Simulation summary

amorphous Si78Al12Ti10 oxide | a learned potential | density: 2.265 g/cm3 | number density of atoms: 65.767 atoms/nm³ | mean cation coordination number: 4.051
amorphous Zr-doped La₂O₃ (21 cation % Zr) | r²SCAN+rVV10 (remark: a learned potential made the glass) | density: 6.004 g/cm3 | Young's modulus: 82.745 GPa | mean cation coordination number: 6.377 | average bond length d_avg: 2.392 Å | formation energy per atom (E_form): -3.683 eV atom⁻¹
a-Sn-In-Al-Ga-O (cation ratio Sn:In:Al:Ga = 29:28:25:18) | r²SCAN+rVV10 (remark: a learned potential made the glass) | density: 5.68 g/cm3
a-In-Zn-Ge-O (cation ratio In:Zn:Ge = 36:36:28) | r²SCAN+rVV10 (remark: a learned potential made the glass) | density: 5.78 g/cm3
amorphous germanium-tellurium-selenium (40 at.% Ge, 42 at.% Te and 18 at.% Se) | r²SCAN+rVV10 (remark: a learned potential made the glass) | density: 5.15 g/cm3
a-Ta-Ba-La-Si-O (cation ratio Ta:Ba:La:Si = 60:20:10:10) | r²SCAN+rVV10 (remark: a learned potential made the glass) | density: 6.82 g/cm3
amorphous Y-doped SiO₂ (18 cation % Y) | r²SCAN+rVV10 (remark: a learned potential made the glass) | density: 2.796 g/cm3 | Young's modulus: 69.839 GPa | mean cation coordination number: 4.319 | average bond length d_avg: 1.777 Å | formation energy per atom (E_form): -3.100 eV atom⁻¹
amorphous silver-silicon-sulfur (8 at.% Ag, 29 at.% Si and 63 at.% S) | r²SCAN+rVV10 (remark: a learned potential made the glass) | density: 2.60 g/cm3